When a neutral As vacancy (site 6 of 7) in Ga6AlAs7 (space group Cm) (42-atom cell, from the pure elements) is calculated with rSCAN (remark: doubtful: it includes the strain energy of another functional's geometry), the E<sub>form</sub> is 3.7 eV.
When a neutral Ga vacancy (VGa) in 2H delafossite CuGaO<sub>2</sub> (32-atom cell, from the pure elements) is calculated with AM05 (remark: doubtful: it includes the strain energy of another functional's geometry), the E<sub>form</sub> is 6.9 eV.
We ran PET-OMAD-S (machine-learned potential) on a neutral Sb vacancy (VSb) in InAlPSb (space group Pmm2, #25) (32-atom cell, from the pure elements) (remark: doubtful: the cell isn't fully relaxed) and found that its E<sub>form</sub> is 1.8 eV.
When a neutral N vacancy (VN) (next to 4 Hf and 2 Ti) in HfTiN (space group Cmmm, #65) (24-atom cell, from the pure elements) is calculated with DFT-PBE, the E<sub>form</sub> is 4.1 eV.